Computed values

| Formula | Space group | Method | Result |
|---|---|---|---|
| Sr₂RhZn₅ | I4mm, #107 | r²SCAN | average partial charge on strontium by Bader partitioning 1.34 e; average partial charge on rhodium by Bader partitioning -1.23 e; average partial charge on zinc by Bader partitioning -0.29 e |
| Ag₆Cu₃F₁₄ | P3, #143 | r²SCAN | J_s 0.18 T; spin polarization of the density of states at the Fermi level -100 % |